monoclinic Sr2CdTeO6 [C2/m], (010) surface, 5.7 Å slab; mBEEF; ionization potential: 6.08 eV
In4Au8BiSb3 [Fmm2]; BEEF-vdW; density of states within about 0.4 eV of the Fermi level: 0.424 states/eV per atom; energy of mixing from InAu2Bi and InAu2Sb in the Pmma structure: -1.307 meV/atom
cubic Ni6In2C [Fm-3m], (111) surface, 13.0 Å slab; DFT (LDA); density of states within about 0.2 eV of the Fermi level: 0.595 states/eV per atom
rhombohedral InSbSeTe2 [R-3m]; HSE06+D3; volume: 30.1 Å³ per atom
hexagonal YTlSSe [P63mc], Te substitutional on S (Te_S), substituted fraction x = 1/8; TASK; theoretical widest gap near the Fermi level: 2.579 eV; theoretical gap between filled and empty levels: 2.579 eV
tetragonal AgCuZnGeTe4 [I-4]; DFT-PBEsol; formation energy: -0.12 eV per atom
rhombohedral CaLaAsSe [R3m], (11-20) surface, 12.8 Å slab; HISS; theoretical smallest direct gap: 1.629 eV
tetragonal ordered FrNa0.25Li0.75Te [I-42m]; DFT-PBEsol; mean electron effective mass: 0.19 electron masses
V3Mo5N8 [P-3m1], neutral Mo vacancy (site 3 of 3), 32-atom cell; r2SCAN+SOC; density of states within about 0.4 eV of the Fermi level: 0.465 states/eV per atom
monoclinic ordered Mg0.4Cd0.4Hg0.2Se0.2Te0.8 [Cm]; LAK (remark: doubtful: it includes the strain energy of another functional's geometry); formation energy: -0.66 eV per atom
VGe2 [I4/mmm]; WC; density of states within about 0.2 eV of the Fermi level: 0.424 states/eV per atom; mean Fermi velocity: 4.890 10⁵ m/s
monoclinic In2SSe2 [C2/m]; r2SCAN+D3(BJ); mean spacing of the layers: 10.09 Å
monoclinic ordered WSSe0.5Te0.5 [Cm], 2D sheet, layer number N = 1; HSE06+D3 (remark: doubtful); ionization potential: 5.80 eV
monoclinic In2Al5P2As5 [Cm]; DFT-r2SCAN; lattice constant a: 17.64 Å; lattice constant b: 4.051 Å; lattice constant c: 9.948 Å
MgCd4O5 [I-4], N substituting for O (next to 4 Cd), 1 in 20; DFT-PBEsol; theoretical gap between filled and empty levels: 0.000 eV
Sr2SiO4 [Fddd], Ga substituting for Si, 1 in 6; r2SCAN+rVV10; theoretical widest gap near the Fermi level: 4.440 eV; theoretical gap between filled and empty levels: 0.000 eV
hexagonal Ti5Sb3 [P63/mcm], Sc substitutional on Ti (Sc_Ti) (8-fold site), substituted fraction x = 1/20; DFT-r2SCAN; lattice constant a: 8.066 Å; lattice constant c: 5.454 Å; mean distance from the doped site to its 8 nearest neighbours: 2.861 Å; change in volume per atom: 1.177 %
orthorhombic Sr4HfCoO8 [Cmmm], neutral Sr vacancy (V_Sr) (site 1 of 2), calculated in a cell of 28 atoms; r2SCAN+rVV10; net spin moment of the cell: 4 μB; largest spin moment on one atom: 1.374 μB
hexagonal Au3Ag3Al2 [P-62m], (10-10) surface, 18.8 Å slab; DFT-HSE06 (remark: doubtful: it includes the strain energy of another functional's geometry); surface energy: 1.13 J/m²
hexagonal CaAlAsO [P63mc], neutral Al interstitial (Al_i), 32-atom supercell, referenced to the pure elements; SevenNet-l3i5 (machine-learned potential); formation energy: 2.82 eV
RbCuC2 [P4/mmm]; DFT-PBEsol; formation energy: 0.37 eV per atom
hexagonal Hf5Si3 [P63/mcm], Zn substitutional on Si (Zn_Si), substituted fraction x = 1/12; DFT-HSE06; density of states within about 0.4 eV of the Fermi level: 0.354 states/eV per atom
orthorhombic Mg3IrCu [Cmcm], (100) surface, 4.4 Å slab; DFT-HSE06; work function: 3.41 eV
KLi2Sb, (010) surface slab, ~14 Å thick, indexed on the ordered crystal's axes, outermost Li replaced by Ag; DFT-PBEsol; ionization potential: 3.71 eV
tetragonal SrMnNiAs2 [I-4m2], (100) surface, 6.0 Å slab; SevenNet-l3i5 (machine-learned potential); surface energy: 0.74 J/m²
Pt5NiGe4 [Amm2], (010) surface, 6.9 Å film; DFT-PBEsol; theoretical band gap: 0.00 eV
orthorhombic Ir13AuRh2 [Pmma], pair in the middle configuration; DFT-HSE06 (remark: doubtful: it includes the strain energy of another functional's geometry); interaction energy of the pair (negative for attraction): 0.034 eV
tetragonal WCr4 [I4/m]; PBEsol+DMFT; largest lasting moment of a d shell in the paramagnet: 0.106 μB; largest instantaneous moment of a d shell: 1.929 μB; mass enhancement of the quasiparticles: 1.227
monoclinic BiGaO3 [P21/c], (001) surface, 11.3 Å slab; HISS+SOC (remark: doubtful: it includes the strain energy of another functional's geometry); surface energy: 0.41 J/m²
monoclinic NbWCN [Cm], neutral W vacancy (V_W) (site 2 of 2), calculated in a cell of 24 atoms; DFT-r2SCAN; mean outward shift of the defect site's first shell of neighbours: 0.149 Å; largest shift of a host atom: 0.183 Å
hexagonal Pt2Sn3 [P63/mmc], Rh substitutional on Pt (Rh_Pt), doped with 8.33% rhodium; MS-PBEl (remark: doubtful); density of states within about 0.4 eV of the Fermi level: 0.296 states/eV per atom
hexagonal Ti4InBiN2 [P-6m2], (11-20) surface, 4.8 Å slab; DFT-PBEsol; density of states within about 0.2 eV of the Fermi level: 0.666 states/eV per atom